Computed values

- HfB2 [P6/mmm], silver diffusion by exchange with a vacancy, replacing hafnium, with a hafnium-site vacancy as its partner: RPBE on r2SCAN geometries (remark: the same calculation in r2SCAN missed its lab check; may not be converged with the cell's size) extrinsic diffusion activation energy (fixed vacancy concentration) 4.91 eV
- TiTaN2 [I4_1/amd], manganese diffusion by exchange with a vacancy, ordered alloy, substitutional on the N site, paired with a N vacancy: DFT (r2SCAN) (remark: this method missed its lab check; a lower path may be missing) extrinsic diffusion activation energy (fixed vacancy concentration) 1.84 eV